Q: What does r2SCAN meta-GGA give for Sc substituting for Cu (Sc_Cu) in wurtzite-stannite MgCu2SiS4 (1 in 8)?
A: The net spin magnetic moment per cell is 1.983 μB and the maximum site-projected spin moment is 0.657 μB.

Q: What does r2SCAN meta-GGA give for Al substituting for Rh in CuRhF6 (R-3) (1 in 4)?
A: The net spin magnetic moment per cell is 8 μB and the maximum site-projected spin moment is 1.000 μB.

Q: What does r2SCAN meta-GGA give for Sc substituting for Zr (Sc_Zr) in ZrGeO4 (#15) (1 in 4)?
A: The net spin magnetic moment per cell is 0.999 μB and the maximum site-projected spin moment is 0.084 μB.

Task: estimate the DFT (PBEsol) result for a neutral Mn-on-Ag antisite (Mn_Ag) in AgMnBr3 (#12) (30-atom cell).
Answer: net spin magnetic moment per cell 34 μB and maximum site-projected spin moment 4.444 μB

Q: What does DFT-LDA give for a neutral Si vacancy (V_Si) in Li2SiO3 (#36) (36-atom cell)?
A: The net spin magnetic moment per cell is 2 μB and the maximum site-projected spin moment is 0.516 μB.

Task: estimate the r2SCAN meta-GGA result for a neutral O vacancy in MgLa2MoO6 (R-3) (30-atom cell).
Answer: net spin magnetic moment per cell 8 μB

Q: What does MS0 give for Ta substituting for Lu (Ta_Lu) in zircon LuVO4 (1 in 6)?
A: The net spin magnetic moment per cell is 2 μB and the maximum site-projected spin moment is 0.923 μB.

Q: What does PBEsol+U give for Ce substituting for Ba (Ce_Ba) in cubic perovskite BaMoO3 (#221) (25% Ce) (remark: doubtful)?
A: The net spin magnetic moment per cell is 0.961 μB.

Q: What does DFT (PBEsol) give for Sc substituting for Zr in ZrGe2O6 (C2/c) (1 in 4)?
A: The net spin magnetic moment per cell is 1 μB and the maximum site-projected spin moment is 0.181 μB.

Task: estimate the DFT (PBEsol) result for Co substituting for Hg (Co_Hg) in wurtzite-stannite Cu2HgSiS4 (1 in 4).
Answer: net spin magnetic moment per cell 3 μB and maximum site-projected spin moment 2.021 μB

Q: What does r2SCAN meta-GGA give for Gd substituting for Ba (Gd_Ba) in cubic BaZrO3 (25% Gd) (remark: doubtful)?
A: The net spin magnetic moment per cell is 6.692 μB and the maximum site-projected spin moment is 6.831 μB.

Q: What does SOGGA give for neutral interstitial Ti (Ti_i) in ordered BaZr0.5Ti0.5O3 (#225) (30-atom cell) (remark: doubtful: the moment doesn't fit the electron count, so bands are partly filled on this k-mesh)?
A: The net spin magnetic moment per cell is 0.552 μB and the maximum site-projected spin moment is 0.254 μB.

Q: What does DFT (PBEsol) give for N substituting for O (N_O) in KRhO2 (#166) (25% N) (remark: doubtful: the moment doesn't fit the electron count, so bands are partly filled on this k-mesh)?
A: The net spin magnetic moment per cell is 0.537 μB and the maximum site-projected spin moment is 0.221 μB.

Task: estimate the HSE06 hybrid DFT result for Cu substituting for Rh (Cu_Rh) in RhPd7 (#225) (1 in 4) (remark: doubtful).
Answer: net spin magnetic moment per cell 17.96 μB

Q: What does r2SCAN+D3(BJ) give for Hg substituting for In (6-fold site) in hexagonal ZnIn2S4 (P-3m1) (1 in 12) (remark: doubtful: the moment doesn't fit the electron count, so bands are partly filled on this k-mesh)?
A: The net spin magnetic moment per cell is 0.582 μB and the maximum site-projected spin moment is 0.085 μB.

Q: What does r2SCAN-L give for Ni substituting for Al in delafossite CuAlO2 (R-3m) (1 in 7)?
A: The net spin magnetic moment per cell is 1 μB and the maximum site-projected spin moment is 1.295 μB.